Simulation summary

| formula | symmetry | case | functional | remark | result |
|---|---|---|---|---|---|
| vacuum-separated ZrO₂ (110) slab containing 7 cation planes and constructed from the non-centrosymmetric orthorhombic structure (space group Pca2_1) | - | polar axis c, bare | r2SCAN+rVV10 | not checked against measurements | mean cation–O bond length for 2-coordinate O on the lower-vacuum-level side 2.01 Å; average Bader charge Q_B of oxygen with 2 neighbouring cations at the face where the vacuum level is lower -1.26 e; mean cation–O bond length for 3-coordinate O on the lower-vacuum-level side 2.12 Å; average Bader charge Q_B of oxygen with 3 neighbouring cations at the face where the vacuum level is lower -1.32 e |
| TiN(111), with a full layer of O in the places of the next N, and H on one O in three, carrying the product of Mo(CO)6 → Mo(CO)5* + CO | - | H2 adsorbed, 0.93 nm² cell | rev-vdW-DF2//r2SCAN+rVV10 | not checked against measurements; the precursor's own reaction is doubtful | non-dissociative adsorption energy (negative if bound) -0.11 eV |
| ferroelectric Pca21-phase Hf₀.₇₅Zr₀.₂₅O₂ with uncompensated V_O (1.56% of O sites) | - | stress-free, one quasi-random Hf24Zr8O63 cell | DFT-LDA | not checked against measurements | Hill average of the bulk modulus, K_H 230 GPa; G_VRH 116 GPa |
| reaction MoO(PhEt)* → MoO* + PhEt* on Mo(321) | - | PhEt: ethylbenzene | rev-vdW-DF2 | this method puts whole depositions too far uphill | Δ_rE for separately adsorbed species 0.06 eV |
| the reaction Cu(CF3C(O)CC(CF3)O)(vtms)* → Cu(vtms)* + CF3C(O)CC(CF3)O* on Al-terminated θ-CuAl2(001) | - | vtms: vinyltrimethylsilane, SiC5H12 | r2SCAN+rVV10//rev-vdW-DF2 | the same calculation in rev-vdW-DF2 missed its lab check | activation barrier relative to the adsorbed reactant 0.73 eV |
| atomic nitrogen adsorbed on iridium (211) with fluorine preadsorbed at 11.0 atoms/nm² | - | 1.09 nm² cell | r2SCAN+rVV10//rev-vdW-DF2 | the same calculation in rev-vdW-DF2 missed its lab check on clean surfaces; the layer rearranges into a higher form than its reference, and a lower one may exist | formation energy referenced to gas-phase NH₃ and H₂ 1.70 eV; adsorption energy difference from the bare surface (positive if weaker) 1.47 eV |
| amorphous InGaZnO_x (In/Ga/Zn molar ratio 4/1/1) | - | O atom (bonded to 2 In and 2 Zn; 3.96 Å from the defect) at interstitial H (charge +1; as a hydroxyl; nearest metals Zn at 2.5 Å, In at 2.6 Å, Ga at 2.6 Å, In at 2.7 Å and In at 3.0 Å) | r2SCAN meta-GGA | not checked against measurements; a learned potential made the glass; without the cell's charged background, about 0.2 eV higher per unit of positive charge; with the core hole its sign may differ | initial-state ΔBE(O 1s) vs. the O mean in the defect-free film -0.08 eV; initial-state O 1s core-level binding energy shift relative to the same atom in the defect-free structure -0.07 eV |
| layered hexagonal GaN alloyed with Mg and Zr (16.7% and 16.7% of the cation sublattice, respectively), flat layers imposed | - | stress-free, one quasi-random Ga32Mg8Zr8N48 cell | r2SCAN meta-GGA | not checked against measurements | unit-cell dimension a 3.434 Å; c-axis lattice constant 4.627 Å |
| gaseous SH | - | name: sulfanyl radical | PBE0-D3(BJ)//ωB97X-D3(BJ) | not checked against measurements | IP_vert 10.37 eV; adiabatic ionisation energy 10.36 eV; vertical EA 2.19 eV; vertical detachment energy of the anion 2.19 eV |
| amorphous InGaZnO_x (In/Ga/Zn molar ratio 2/1/1) | - | Zn atom (neighbours O at 1.89, 1.96, 1.97 and 2.04 Å; nearest metal In at 3.05 Å), defect-free, quenched sample 7 | LAK ΔSCF on r2SCAN geometries | not checked against measurements; a learned potential made the glass | XPS chemical shift ΔE_b of the Zn 2p level relative to its mean in the defect-free film -0.41 eV |
| C | Fd3̄m | Pt at a substitutional site (Pt_C), charge -1, 3 unpaired electrons | DFT (PBEsol) | its small supercell probably lowers the symmetry; from a small supercell, whose images affect the defect strongly | diagonal element of the isotropic on-site force-constant matrix of Pt 44.1 eV/Å² |
| amorphous-phase InGaZnO₄ | - | O atom (bonded to 2 In and 2 Zn; 2.59 Å from the defect) at an O vacancy holding two H (charge 0; as two H on metals; the missing O was bonded to 3 In and 1 Zn; nearest metals In at 1.8 Å, Zn at 2.0 Å, In at 2.2 Å, In at 2.6 Å and Ga at 3.5 Å) | LAK on r2SCAN geometries | such values missed their lab check; a learned potential made the glass; includes a lasting rearrangement of the glass | ¹⁷O QCC (C_Q) 1.48 MHz |